{"compound": "PdSi3As2", "space_group": "P1, triclinic", "method": "r2SCAN", "colour parameter L*": 76, "a*": -1, "b*": 0.00, "metric chroma C*ab": 1}